r2SCAN predicts that MgZrBi (P4/nmm, tetragonal) has an electron–phonon mass-enhancement parameter λ of 0.11, a Σλ_ν/λ for the three lowest phonon branches (ν = 1–3) of 19 %, a superconducting critical temperature Tc of 0.00 K, an anisotropic superconducting transition temperature of 0.00 K, a γ (with electron-phonon mass enhancement) of 1.8 mJ/(K² mol of formula units) and a N(EF) for both spins of 0.23 per eV per atom.
r2SCAN predicts that Hf2TiN (Immm, orthorhombic) has an electron–phonon mass-enhancement parameter λ of 0.32, a Σλ_ν/λ for the three lowest phonon branches (ν = 1–3) of 33 %, a superconducting critical temperature Tc of 0.00 K, an anisotropic superconducting transition temperature of 0.00 K, a γ (with electron-phonon mass enhancement) of 5.6 mJ/(K² mol of formula units) and a N(EF) for both spins of 0.45 per eV per atom.
PBEsol with spin–orbit coupling predicts that Au2InGa2 (P63/mmc) has an electron–phonon mass-enhancement parameter λ of 0.46, a Σλ_ν/λ for the three lowest phonon branches (ν = 1–3) of 27 %, a superconducting critical temperature Tc of 0.40 K, an anisotropic superconducting transition temperature of 0.41 K, a superconducting transition temperature from the McMillan formula of 0.49 K and a superconducting transition temperature from the Allen–Dynes formula of 0.50 K.
r2SCAN gives Nb2AuSn (I4/mmm, tetragonal) an electron–phonon mass-enhancement parameter λ of 0.23, a Σλ_ν/λ for the three lowest phonon branches (ν = 1–3) of 28 %, a superconducting critical temperature Tc of 0.00 K, an anisotropic superconducting transition temperature of 0.00 K, a γ (with electron-phonon mass enhancement) of 3.5 mJ/(K² mol of formula units) and a N(EF) for both spins of 0.30 per eV per atom.
r2SCAN gives CaBe2Ge2-type NdNi2As2 an electron–phonon mass-enhancement parameter λ of 0.50, a Σλ_ν/λ for the three lowest phonon branches (ν = 1–3) of 51 %, a SC transition temperature with 4f magnetism ignored of 0.79 K, a SC transition temperature including gap anisotropy in the absence of 4f moments of 1.8 K, a McMillan Tc neglecting 4f magnetic moments of 0.90 K and an Allen–Dynes Tc neglecting 4f magnetic moments of 0.92 K.
r2SCAN gives BaPd2Si2 (Cmcm, orthorhombic) an electron–phonon mass-enhancement parameter λ of 0.28, a Σλ_ν/λ for the three lowest phonon branches (ν = 1–3) of 18 %, a superconducting critical temperature Tc of 0.00 K, an anisotropic superconducting transition temperature of 0.00 K, a γ (with electron-phonon mass enhancement) of 3.9 mJ/(K² mol of formula units) and a N(EF) for both spins of 0.26 per eV per atom.
r2SCAN predicts that LuAu4 (I4/m) has an electron–phonon mass-enhancement parameter λ of 0.26, a Σλ_ν/λ for the three lowest phonon branches (ν = 1–3) of 35 %, a superconducting critical temperature Tc of 0.00 K, an anisotropic superconducting transition temperature of 0.00 K, a γ (with electron-phonon mass enhancement) of 4.0 mJ/(K² mol of formula units) and a N(EF) for both spins of 0.27 per eV per atom.
r2SCAN gives AlB2-type YB2 (P6/mmm) an electron–phonon mass-enhancement parameter λ of 0.41, a Σλ_ν/λ for the three lowest phonon branches (ν = 1–3) of 45 %, a superconducting critical temperature Tc of 0.88 K, an anisotropic superconducting transition temperature of 1.1 K, a superconducting transition temperature from the McMillan formula of 1.1 K and a superconducting transition temperature from the Allen–Dynes formula of 1.1 K.
r2SCAN predicts that LaSn2 (Cmmm, orthorhombic) has an electron–phonon mass-enhancement parameter λ of 0.53, a Σλ_ν/λ for the three lowest phonon branches (ν = 1–3) of 34 %, a superconducting critical temperature Tc of 0.84 K, an anisotropic superconducting transition temperature of 0.89 K, a superconducting transition temperature from the McMillan formula of 0.97 K and a superconducting transition temperature from the Allen–Dynes formula of 1.0 K.
r2SCAN gives Heusler MgNi2In (Fm-3m) an electron–phonon mass-enhancement parameter λ of 0.24, a Σλ_ν/λ for the three lowest phonon branches (ν = 1–3) of 53 %, a superconducting critical temperature Tc of 0.00 K, an anisotropic superconducting transition temperature of 0.00 K, a γ (with electron-phonon mass enhancement) of 6.5 mJ/(K² mol of formula units) and a N(EF) for both spins of 0.55 per eV per atom.
PBEsol with spin–orbit coupling predicts that HfTiN2 (P4/mmm, tetragonal) has an electron–phonon mass-enhancement parameter λ of 0.85, a Σλ_ν/λ for the three lowest phonon branches (ν = 1–3) of 40 %, a superconducting critical temperature Tc of 12 K, an anisotropic superconducting transition temperature of 14 K, a superconducting transition temperature from the McMillan formula of 13 K and a superconducting transition temperature from the Allen–Dynes formula of 14 K.
r2SCAN gives La4Pd3Ag (Pmm2, orthorhombic) an electron–phonon mass-enhancement parameter λ of 0.55, a Σλ_ν/λ for the three lowest phonon branches (ν = 1–3) of 32 %, a superconducting critical temperature Tc of 0.86 K, an anisotropic superconducting transition temperature of 0.92 K, a superconducting transition temperature from the McMillan formula of 0.98 K and a superconducting transition temperature from the Allen–Dynes formula of 1.0 K.
r2SCAN predicts that PrPtSn (Pnma, orthorhombic) has an electron–phonon mass-enhancement parameter λ of 0.50, a Σλ_ν/λ for the three lowest phonon branches (ν = 1–3) of 16 %, a SC transition temperature with 4f magnetism ignored of 0.70 K, a SC transition temperature including gap anisotropy in the absence of 4f moments of 0.74 K, a McMillan Tc neglecting 4f magnetic moments of 0.78 K and an Allen–Dynes Tc neglecting 4f magnetic moments of 0.80 K.
PBEsol with spin–orbit coupling predicts that NiAs-type RhBi has an electron–phonon mass-enhancement parameter λ of 0.90, a Σλ_ν/λ for the three lowest phonon branches (ν = 1–3) of 56 %, a superconducting critical temperature Tc of 4.3 K, an anisotropic superconducting transition temperature of 4.9 K, a superconducting transition temperature from the McMillan formula of 4.7 K and a superconducting transition temperature from the Allen–Dynes formula of 4.9 K. In experiments on RhBi (P63/mmc), the superconducting temperature is 2.06 K (B8_1).
r2SCAN gives La3In4Ge (I4/mcm, tetragonal) an electron–phonon mass-enhancement parameter λ of 0.72, a Σλ_ν/λ for the three lowest phonon branches (ν = 1–3) of 16 %, a superconducting critical temperature Tc of 2.7 K, an anisotropic superconducting transition temperature of 3.0 K, a superconducting transition temperature from the McMillan formula of 2.9 K and a superconducting transition temperature from the Allen–Dynes formula of 3.0 K.
r2SCAN predicts that Sr2Ni3CuSi2 (P3m1, trigonal) has an electron–phonon mass-enhancement parameter λ of 0.27, a Σλ_ν/λ for the three lowest phonon branches (ν = 1–3) of 12 %, a superconducting critical temperature Tc of 0.00 K, an anisotropic superconducting transition temperature of 0.14 K, a γ (with electron-phonon mass enhancement) of 10 mJ/(K² mol of formula units) and a N(EF) for both spins of 0.43 per eV per atom.
r2SCAN predicts that tetragonal germanium phosphide has an electron–phonon mass-enhancement parameter λ of 0.36, a Σλ_ν/λ for the three lowest phonon branches (ν = 1–3) of 46 %, a superconducting critical temperature Tc of 0.16 K, an anisotropic superconducting transition temperature of 0.23 K, a superconducting transition temperature from the McMillan formula of 0.18 K and a superconducting transition temperature from the Allen–Dynes formula of 0.19 K.
PBEsol gives TmFe4B (P6/mmm, hexagonal) an EPC constant λ for minority-spin electrons of 0.65 and a transport e-ph coupling strength of minority-spin electrons of 0.66.
PBEsol with spin–orbit coupling gives Sr2PdAu3Al4 (P-4m2, tetragonal) an electron–phonon mass-enhancement parameter λ of 0.50, a Σλ_ν/λ for the three lowest phonon branches (ν = 1–3) of 35 %, a superconducting critical temperature Tc of 0.63 K, an anisotropic superconducting transition temperature of 0.70 K, a superconducting transition temperature from the McMillan formula of 0.79 K and a superconducting transition temperature from the Allen–Dynes formula of 0.81 K.
r2SCAN gives Er2MgGe2 (P4/mbm, tetragonal) an electron–phonon mass-enhancement parameter λ of 0.20, a Σλ_ν/λ for the three lowest phonon branches (ν = 1–3) of 9 %, a SC transition temperature with 4f magnetism ignored of 0.00 K, a SC transition temperature including gap anisotropy in the absence of 4f moments of 0.00 K, a γ (with electron-phonon mass enhancement) of 3.3 mJ/(K² mol of formula units) and a N(EF) for both spins of 0.23 per eV per atom.
r2SCAN predicts that YbZn2Sb2 (P-3m1, trigonal) has an electron–phonon mass-enhancement parameter λ of 0.12, a Σλ_ν/λ for the three lowest phonon branches (ν = 1–3) of 55 %, a superconducting critical temperature Tc of 0.00 K, an anisotropic superconducting transition temperature of 0.00 K, a γ (with electron-phonon mass enhancement) of 2.6 mJ/(K² mol of formula units) and a N(EF) for both spins of 0.19 per eV per atom.
r2SCAN predicts that Hf6GaBi2 (P-62m, hexagonal) has an electron–phonon mass-enhancement parameter λ of 0.17, a Σλ_ν/λ for the three lowest phonon branches (ν = 1–3) of 22 %, a superconducting critical temperature Tc of 0.00 K, an anisotropic superconducting transition temperature of 0.00 K, a γ (with electron-phonon mass enhancement) of 7.7 mJ/(K² mol of formula units) and a N(EF) for both spins of 0.31 per eV per atom.
r2SCAN predicts that La5Ru2 (C2/c, monoclinic) has an electron–phonon mass-enhancement parameter λ of 0.87, a Σλ_ν/λ for the three lowest phonon branches (ν = 1–3) of 14 %, a superconducting critical temperature Tc of 3.8 K, an anisotropic superconducting transition temperature of 3.7 K, a superconducting transition temperature from the McMillan formula of 3.9 K and a superconducting transition temperature from the Allen–Dynes formula of 4.1 K.
PBEsol with spin–orbit coupling predicts that YbMgGa4 (P-6m2, hexagonal) has an electron–phonon mass-enhancement parameter λ of 0.17, a Σλ_ν/λ for the three lowest phonon branches (ν = 1–3) of 31 %, a superconducting critical temperature Tc of 0.00 K, an anisotropic superconducting transition temperature of 0.00 K, a γ (with electron-phonon mass enhancement) of 5.6 mJ/(K² mol of formula units) and a N(EF) for both spins of 0.34 per eV per atom.